Computed values

| formula | case | method | remark | result |
|---|---|---|---|---|
| amorphous SiO2 surface at a coverage of 4.1 OH per nm² | N atom (in C2H6NZr; bonded to 2 C and Zr) of the adsorbed product of the step O-H* + (O)2Zr(NMe2)2* → (O)3Zr(NMe2)* + HNMe2 (earlier: Zr(NMe2)4 binds at O-H and loses NMe2 as HNMe2, then the grafted group loses NMe2 as HNMe2 to another O-H), θ = 0.69 nm⁻² | r²SCAN+rVV10 | one small patch, and a learned potential made the glass; the surface is metastable, as it has a lower form; the product may have lower forms | d_N-C 1.45 Å; d_N-Zr 1.99 Å; height relative to the topmost heavy atom of the surface before adsorption 2.0 Å |
| clean (100) facet of the cubic polymorph of TaN (distorted structure) | N atom (in C6H18N3Sn; bonded to 2 C and Sn, and to Ta of the surface; one of 2 alike) of reacted Sn(NMe2)4 (split into C6H18N3Sn (on Ta) and C2H6N (on Ta)), θ = 0.65 nm⁻² | r²SCAN+rVV10 | the thin slab distorts; the surface is metastable, as it has a lower form; other products may be lower | d_N-C 1.47 Å; d_N-Sn 2.28 Å; N–Ta bond length to the surface 2.28 Å; height relative to the topmost heavy atom of the surface before adsorption 1.7 Å |
| clean (-111)-oriented monoclinic HfO2 surface | N atom (bonded to 2 C and Zr, and to Hf of the surface; one of 2 alike) of intact adsorbed Zr(NMe2)4, θ = 0.76 nm⁻² | r²SCAN+rVV10 | - | d_N-C 1.46 Å; d_N-Zr 2.25 Å; N–Hf bond length to the surface 2.28 Å; height relative to the topmost heavy atom of the surface before adsorption 1.4 Å |
| Ir(111), with a quarter layer of O in fcc hollows (2×2) | N atom (in C2H7NSi; bonded to 2 C and Si, and to Ir of the surface) of reacted SiH3(NMe2) (split into C2H7NSi (on Ir and O), H (on Ir) and OH (with O from the slab, with no bond to the surface)), coverage 0.98 per nm² | r²SCAN+rVV10 | other products may be lower | d_N-C 1.48 Å; d_N-Si 1.84 Å; N–Ir bond length to the surface 2.20 Å; height relative to the topmost heavy atom of the surface before adsorption 1.1 Å |